Simulation summary

| Formula | Symmetry | Theory | Tuned SR EXX fraction [%] | Wannier spread Ω of the orbital used for tuning [Å²] |
|---|---|---|---|---|
| CdAlSbTe | Pmn21 | an optimally tuned hybrid (PBE-based) | 31.2 | 4.20 |
| Ba2ZnAs2 | Ibam | an optimally tuned hybrid (PBE-based) | 24.8 | 4.38 |